First-principles data

BaGd2Se3 in C2/m, +1.6% biaxial strain in the (100) plane | PBEsol | mean atomic volume 27 Å³/atom
Ti4MoRh3 in P4/mmm | PET-OMat-S (machine-learned potential) (remark: without LO-TO splitting) | highest optical phonon frequency at Γ 298 cm⁻¹
Rh4CoSi2 in R-3m, spins parallel | PBEsol | computed E_gap 0.0 eV
CsTaF6 in R-3m | PBEsol | median optical transition energy 12.53 eV
Y2Si2O7 in Fd-3m, -0.5% uniaxial strain along [110] | HSE06 | computed smallest direct gap 6.798 eV
Fe3As2O8 in P-1 | optB88-vdW+U | largest single-site spin moment (m_max) 3.746 μ_B
Mg2SnSiAs4 in I-4, +1% biaxial strain in the (100) plane | PET-MAD-S 1.6 (machine-learned potential) | energy relative to the unstrained structure 1.206 meV atom⁻¹ | average in-plane normal stress (+ tensile, − compressive) 0.742 GPa
Ag2CuSn2 in C2/m, on the lattice of Ag2CuAl2 | AM05 | electronic density of states near the Fermi level (within about 0.2 eV) 0.279 states/eV per atom
NbVB6 in Cm | MACE-MPA-0 (machine-learned potential) | incompressibility 272 GPa
VW3 in Immm | r2SCAN | a 3.131 angstrom | b 4.425 angstrom | c 8.820 angstrom | ρ 16.38 g/cm3 | mean nearest-neighbor separation 2.700 angstrom | min. V–1NN distance 2.696 angstrom
CoNiAgAl3 in P4mm | r2SCAN | electronic density of states near the Fermi level (within about 0.4 eV) 0.299 states/eV per atom | spin polarization around the Fermi energy 9.43 % | largest single-site spin moment (m_max) 0.800 μ_B | total energy with respect to the I4/mmm configuration with 100% unlike-atom pairs -35.53 meV atom⁻¹
Mg2LuAu2Ga2 in R-3m, on the lattice of Mg2ScAu2Ga2 | r2SCAN | electronic density of states near the Fermi level (within about 0.2 eV) 0.320 states/eV per atom
Cu4ZnCdSn2S8 in C2, +1% biaxial strain in the (001) plane | PET-OMat-S (machine-learned potential) | energy relative to the unstrained structure 1.429 meV atom⁻¹ | average in-plane normal stress (+ tensile, − compressive) 1.107 GPa
Ti2NbNi3Cu3Al3 in Imm2, at 10 GPa | vdW-DF-C09 | electronic density of states near the Fermi level (within about 0.4 eV) 0.359 states/eV per atom
Ta2W3 in R-3m, -4.5% uniaxial strain along [0001] | EAM (force field) | energy relative to the unstrained structure 40.38 meV atom⁻¹ | tension-positive uniaxial stress -18.41 GPa
SrCa3Au4 in P3m1 | LDA (remark: doubtful: it includes the strain energy of another functional's geometry) | formation energy -0.5 eV/atom
CF4 in C2/c, at 8 GPa | HSE06+D3 | a 7.748 angstrom | b 3.786 angstrom | c 7.368 angstrom | ρ 3.070 g/cm3 | mean nearest-neighbor separation 1.319 angstrom
Mg2SnTe3 in P-3m1 | MACE-MPA-0 (machine-learned potential) | incompressibility 40 GPa
VCuSn2 in P4/mmm | r2SCAN (remark: not the ground state; doubtful) | C13 91.86 GPa | C33 173.8 GPa | C44 21.00 GPa | Poisson's ratio from the Hill-averaged bulk and shear moduli 0.406 | aggregate compressional wave velocity VP 4.022 km s⁻¹ | transverse elastic wave velocity in the polycrystal 1.601 km s⁻¹
MgBeMn2Te4 in Cm, +4.5% uniaxial strain along [010] | PBEsol | effective mass of electrons 2.75 m₀
Fe2NiPdTe8 in C2/m, on the lattice of Fe2PdPtTe8 | r2SCAN | net spin moment 0.2 Bohr magnetons per atom
Ru4CuAl5 in P4/mmm | PBEsol | optical reflectivity at a wavelength of 589 nm 45.45 % | index of refraction n for 589 nm light 2.199 | imaginary part of the refractive index at 589 nm 2.427 | index of refraction n for 193 nm light 2.259 | imaginary part of the refractive index at 193 nm 1.598
Na3Ba3Sb2Bi in P-62m | DD-r²SCANH | computed smallest direct gap 1.496 eV
Hf2VS2Se4 in Cm, +2% biaxial strain in the (001) plane, other dimensions held | r²SCAN+D3(BJ) | net spin moment 0.1 Bohr magnetons per atom
Ru2Co2Ag in I4mm | PBEsol (remark: doubtful) | net spin moment 0.2 Bohr magnetons per atom
BaZnMnO4 in Fmm2 | r2SCAN | largest single-site spin moment (m_max) 2.732 μ_B
Na4HClBr2 in P2/m | HSE06 | effective mass of electrons 0.57 m₀
AlB3As4 in R3m, +3% uniaxial strain along [1-100] | MACE-MPA-0 (machine-learned potential) | energy relative to the unstrained structure 5.035 meV atom⁻¹ | tension-positive uniaxial stress 3.381 GPa
9R-BaSiO3, -0.75% biaxial strain in the (0001) plane | SCAN | effective mass of electrons 0.43 m₀
Sr4PdAu3 in Pmm2, +1.5% uniaxial strain along [001] | HSE06 | computed E_gap 0.0 eV
C6H11NO2 in Pna2_1, at 2 GPa | r2SCAN | computed E_gap 5.2 eV
FeCoRuGe in R3m | HISS | electronic density of states near the Fermi level (within about 0.4 eV) 0.155 states/eV per atom | spin polarization around the Fermi energy 95.80 % | largest single-site spin moment (m_max) 3.399 μ_B